DFT results

Task: estimate the optB88-vdW//r2SCAN+rVV10 result for a full inhibitor layer of 1,3-diisopropylimidazol-2-ylidene (bound by IiPr → C9H15N2* + ½ H2) on bare TiN(100) (1.78 nm² cell, 1.7 molecules per nm²) (remark: r2SCAN+rVV10 missed its lab check on layers' densities and losses; its electronic state is in doubt).
Answer: average reaction energy per molecule -1.59 eV

Q: What does r2SCAN+rVV10 give for a full inhibitor layer of 3-hexyne (bound by hexyne → C6H9* + ½ H2) on bare cubic TaN(100), distorted (1.54 nm² cell, 3.2 molecules per nm²) (remark: this method missed its lab check on layers' densities and losses; its electronic state is in doubt)?
A: The average reaction energy per molecule is -2.18 eV.

Task: estimate the RPBE//r2SCAN+rVV10 result for a full inhibitor layer of pinacolborane (bound by HBpin → BC6H12O2* + ½ H2) on clean tungsten (110) surface (1.48 nm² cell, 2.7 molecules per nm²) (remark: r2SCAN+rVV10 missed its lab check on layers' densities and losses).
Answer: average reaction energy per molecule 0.49 eV

Q: What does rev-vdW-DF2//r2SCAN+rVV10 give for a full inhibitor layer of octylphosphonic acid (bound by OctPO3H2 → PC8H18O3* + ½ H2) on clean ruthenium (0001) surface (1.57 nm² cell, 5.7 molecules per nm²) (remark: r2SCAN+rVV10 missed its lab check on layers' densities and losses)?
A: The average reaction energy per molecule is -2.25 eV.

Q: What does ωB97M-V//r2SCAN+rVV10 give for a full inhibitor layer of CF3C2H4SH (bound by CF3C2H4SH + OH* → C3H4SF3* + H2O) on amorphous HfO2 with 6.7 OH per nm² (1.19 nm² cell, 3.3 molecules per nm²) (remark: r2SCAN+rVV10 missed its lab check on layers' densities and losses; one patch of a glass that a learned potential made)?
A: The average reaction energy per molecule is -0.18 eV.

Task: estimate the RPBE//r2SCAN+rVV10 result for a full inhibitor layer of aniline (bound by aniline → C6H6N* + ½ H2) on Mo(110), with half a layer of O in threefold hollows (2×1) (1.82 nm² cell, 3.9 molecules per nm²) (remark: r2SCAN+rVV10 missed its lab check on layers' densities and losses).
Answer: average reaction energy per molecule 0.39 eV